Computed values

Janus SSeSn
functional: LDA (VWN)
mean electron mass: 0.30 m_e

orthorhombic Cr3Hf2N6Zr (space group Amm2, No. 38), under 4 GPa
functional: GGA-PBEsol
remark: doubtful
net moment: 0.41 μB/atom